SevenNet-0 (machine-learned potential) predicts that zinc on the niobium site (Zn_Nb) in LaNbO4 (No. 88) (1 out of 10) has a ΔE_sub of 9.44 eV. r2SCAN gives Re substituting for Ru in Ca2LaRuO6 (R-3) (1 in 4) (remark: doubtful: two programs disagree under PBEsol) a ΔE_sub of -1.47 eV. LDA predicts that rhenium on the titanium site (Re_Ti) in TiN (1 out of 16) (remark: doubtful: it includes the strain energy of another functional's geometry) has a ΔE_sub of 4.91 eV. r2SCAN predicts that Sb substituting for Se in CdZn7S7Se (P3m1) (1 in 4) has a ΔE_sub of 2.40 eV. PBEsol predicts that Ge substituting for P (site 1 of 2) in Al5P2As2Sb (Cm) (1 in 10) has a ΔE_sub of 1.85 eV. PBEsol gives Ga substituting for Si in BaSiP2O8 (C2/m) (1 in 4) a ΔE_sub of 4.56 eV. PBEsol gives gallium on the zinc site (Ga_Zn) (site 3 of 3) in CaZn11 (No. 141) (1 out of 22) a ΔE_sub of 0.13 eV. BLYP predicts that Sn substituting for Ga (site 2 of 3) in La2CuGa4Al3 (C222) (1 in 12) (remark: doubtful: it includes the strain energy of another functional's geometry) has a ΔE_sub of 0.89 eV. mBEEF predicts that Zr substituting for Sc in Mg2ScTaO6 (R3) (1 in 4) (remark: doubtful: it includes the strain energy of another functional's geometry) has a ΔE_sub of 2.02 eV. PET-MAD-S 1.6 (machine-learned potential) predicts that Au substituting for Pt (next to 3 Ge, 5 Pt and 2 Si) in Pt6Ge3Si (C2/m) (1 in 18) has a ΔE_sub of 0.94 eV. r2SCAN predicts that lithium on the titanium site (Li_Ti) in NiAs-type TiSe (1 out of 18) has a ΔE_sub of -0.48 eV. PBEsol predicts that cesium on the potassium site (Cs_K) (site 2 of 3) in K3NaCu2P2 (No. 6) (1 out of 12) has a ΔE_sub of 0.39 eV. MS1 gives indium on the gallium site (In_Ga) (site 1 of 2) in Ga3AlSb4 (No. 115) (1 out of 12) (remark: doubtful: it includes the strain energy of another functional's geometry) a ΔE_sub of 0.16 eV. PET-MAD-S 1.6 (machine-learned potential) predicts that tungsten on the molybdenum site (W_Mo) in Ti6MoFe (No. 139) (1 out of 4) has a ΔE_sub of 0.62 eV. PBEsol gives sodium substituting for cobalt in Heusler Co2FeSi (1 in every 16 substituted) a ΔE_sub of 3.43 eV. LDA gives tin on the bismuth site (Sn_Bi) in Bi2O2Te (No. 139) (1 out of 10) (remark: doubtful: it includes the strain energy of another functional's geometry) a ΔE_sub of 0.13 eV.